Simulation summary

formula  symmetry  functional  magnetic moment [μB/atom]
hexagonal C4Sn3Ta6  #187  r2SCAN  0.00